We ran r2SCAN+D3(BJ) on a neutral vacant tellurium site in trigonal ordered Hf0.5Ti0.5SeTe in P-3m1 (54-atom simulation cell, with respect to the elemental phases) and found that its defect formation enthalpy ΔHf is 2.9 eV.